{"formula": "BeZnI2Br2", "sg": "C2", "xc": "LDA", "electron effective mass m* [mₑ]": 0.58}